Simulation summary

DFT (r2SCAN) run on CaAu0.25Cu0.75In2 (No. 63), random alloy finished: mean first-shell distance R for Ca–Au pairs = 3.18 Å, mean first-shell distance R for Ca–Cu pairs = 3.17 Å, mean first-shell distance R for Au–In pairs = 2.84 Å, mean first-shell distance R for Cu–In pairs = 2.75 Å
DFT (r2SCAN) run on Ni21Sn2P1.333B4.667 (No. 225), random alloy finished: mean first-shell distance R for Ni–P pairs = 2.18 Å, mean first-shell distance R for Ni–B pairs = 2.08 Å
r²SCAN+U run on Fe1.5Cr0.5O3 (No. 167), random alloy finished: mean first-shell distance R for Fe–O pairs = 2.03 Å, mean first-shell distance R for Cr–O pairs = 2.00 Å
DFT (r2SCAN) run on Lu1.8Bi0.2Sn2O7 (No. 227), random alloy finished: mean first-shell distance R for Lu–O pairs = 2.40 Å, mean first-shell distance R for Bi–O pairs = 2.50 Å
DFT (r2SCAN) run on Ni1.5Fe1.5Ge (No. 221), random alloy finished: mean separation between nearest-neighbor nickel atoms = 2.56 Å, mean first-shell distance R for Ni–Fe pairs = 2.56 Å, mean first-shell distance R for Ni–Ge pairs = 2.52 Å, mean separation between nearest-neighbor iron atoms = 2.54 Å, mean first-shell distance R for Fe–Ge pairs = 2.58 Å
DFT (r2SCAN) run on Cr2Ga0.5Al0.5C (No. 194), random alloy finished: mean first-shell distance R for Cr–Ga pairs = 2.71 Å, mean first-shell distance R for Cr–Al pairs = 2.71 Å, mean separation between nearest-neighbor gallium atoms = 2.97 Å, mean first-shell distance R for Ga–Al pairs = 2.94 Å, mean separation between nearest-neighbor aluminum atoms = 2.93 Å
DFT (r2SCAN) run on In1.5Ga0.5O3 (No. 167), random alloy finished: mean first-shell distance R for In–O pairs = 2.18 Å, mean first-shell distance R for Ga–O pairs = 2.06 Å
r²SCAN+rVV10 run on AlSb0.491P0.509 (No. 216), random alloy finished: mean first-shell distance R for Al–Sb pairs = 2.63 Å, mean first-shell distance R for Al–P pairs = 2.41 Å
DFT (r2SCAN) run on Fe0.733Nb0.267B (No. 63), random alloy finished: mean first-shell distance R for Fe–B pairs = 2.25 Å, mean first-shell distance R for Nb–B pairs = 2.32 Å
DFT (r2SCAN) run on Zr6Fe0.25Pt0.75Sb2 (P-62m), random alloy finished: mean first-shell distance R for Zr–Fe pairs = 2.57 Å, mean first-shell distance R for Zr–Pt pairs = 2.71 Å
r²SCAN+rVV10 run on MoS0.743Se1.257 (No. 160), random alloy finished: mean first-shell distance R for Mo–S pairs = 2.41 Å, mean first-shell distance R for Mo–Se pairs = 2.53 Å
DFT (r2SCAN) run on Ga0.5Rh1.5O3 (R-3c), random alloy finished: mean first-shell distance R for Ga–O pairs = 2.01 Å, mean first-shell distance R for Rh–O pairs = 2.05 Å
r²SCAN+U run on CaV0.375Sn0.625O3 (No. 62), random alloy finished: mean first-shell distance R for V–O pairs = 1.96 Å, mean first-shell distance R for Sn–O pairs = 2.05 Å
DFT (r2SCAN) run on Ir0.5Rh0.5O2 (No. 136), random alloy finished: mean first-shell distance R for Ir–O pairs = 1.97 Å, mean first-shell distance R for Rh–O pairs = 1.98 Å
r²SCAN+U run on V0.75Fe1.25O3 (No. 167), random alloy finished: mean first-shell distance R for V–O pairs = 2.02 Å, mean first-shell distance R for Fe–O pairs = 2.04 Å
r²SCAN+rVV10 run on In0.625Ga0.375Se (No. 160), random alloy finished: mean separation between nearest-neighbor indium atoms = 2.77 Å, mean first-shell distance R for In–Ga pairs = 2.62 Å, mean first-shell distance R for In–Se pairs = 2.64 Å, mean separation between nearest-neighbor gallium atoms = 2.47 Å, mean first-shell distance R for Ga–Se pairs = 2.47 Å